| crystal | system | theory | remark | result |
|---|---|---|---|---|
| amorphous In-Ga-Zn-O (In:Ga:Zn = 10:1:1) | O atom (bonded to 4 In; 2.65 Å from the defect) at an O vacancy holding one H (charge +1; as H on metal; the missing O was bonded to 3 In; nearest metals In at 1.9 Å, In at 2.2 Å, In at 2.8 Å, In at 3.3 Å and In at 3.6 Å) | r²SCAN | not checked against measurements; a learned potential made the glass; without the cell's charged background, about 0.2 eV higher per unit of positive charge; with the core hole its sign may differ | O 1s binding energy shift in the initial-state approximation, relative to the O mean in the pristine film 0.05 eV; ΔEB(O 1s, initial state) with respect to the same site in the defect-free cell 0.08 eV |
| the reaction TiBr4* + Si* → TiBr3* + SiBr* on Si-terminated C54-TiSi2(111) precovered with 8.8 Si per nm² | 1.36 nm² cell | RPBE//rev-vdW-DF2 | - | transition-state energy relative to the separately adsorbed reactants 1.06 eV; TS energy shift, covered minus clean surface, gas-referenced 1.06 eV |
| gas-phase reaction CH3C(CH3)C(CH3)CH3 → dmbd + H2 | dmbd: 2,3-dimethylbutadiene | optB88-vdW//PBE0-D3(BJ) | not checked against measurements | molar reaction enthalpy at 298 K 97.9 kJ mol⁻¹ |
| two-atom system of uncharged Ar and Pd in free space | lowest state found, V(r)/(Z_1Z_2e²/4πε_0r) | scalar-relativistic r²SCAN | not checked against measurements | Coulomb screening function at an internuclear distance of 2 Å 0.000108; Coulomb screening function at an internuclear distance of 2.2 Å -2.42e-06; Coulomb screening function at an internuclear distance of 2.4 Å -3.78e-05 |